DFT results

According to r2SCAN, monoclinic LiScTiRuO6 (No. 4) has a ΔH_f of -2.7 eV atom⁻¹.
According to HSE06, orthorhombic PdNiPtSi2 (No. 26) has a ΔH_f of -0.6 eV atom⁻¹.